HfO$_{2}$ (hafnium oxide) (space group Pca2$_{1}$), titanium replacing hafnium, charge -1, spin 1/2, about C1 symmetry, nucleus: Hf with 7 O at 2.05 to 2.27 Å, 3.54 Å from the atom with the most spin by PBEsol on HSE06 geometries (remark: the electron may be partly the host's own) => net spin on the atom (in its Voronoi cell) 0.001 electrons
Ce-doped MgZnO$_{2}$ (Pmc2₁), 12.5% Ce_Zn, 2.6×10²¹ cm⁻³, ordered alloy supercell, periodic charge-neutral doping, pristine r2SCAN lattice constants, SOC not included by LAK on r2SCAN geometries (remark: the same calculation in HSE06 missed its lab check) => calculated change in the band gap (undoped host with as many electrons in jellium) -0.029 eV, rise of the absorption edge (undoped host with as many electrons in jellium) 1.556 eV, optical effective mass (undoped host with as many electrons in jellium) 0.595 m_e, unscreened plasma energy (undoped host with as many electrons in jellium) 2.48 eV
h-BN, nitrogen–beryllium complex (N$_\text{B}$–Be$_\text{B}$), at the measured lattice, charge 0, spin 1/2, about Cs symmetry, nucleus: B with 3 N at 1.43 to 1.46 Å, 2.48 Å from the atom with the most spin by r2SCAN on HSE06 geometries (remark: in a test radical the isotropic part was over 25% off the all-electron value) => isotropic ¹¹B hyperfine coupling a -2.85 MHz, axial ¹¹B hyperfine coupling b (A∥ = a + 2b) -1.70 MHz
antipolar Pbca-ZrO$_{2}$ with 6.25% of the host cations replaced by lanthanum and 6.25% by tantalum, epitaxially strained to the (001) plane of the polar phase at +2% biaxial strain, in its own lowest-energy orientation, single Zr$_{28}$La$_{2}$Ta$_{2}$O$_{64}$ SQS by LDA (remark: not checked against measurements) => shortest edge of the pseudocubic cell 4.935 Å, middle edge of the pseudocubic cell 5.153 Å, longest edge of the pseudocubic cell 5.335 Å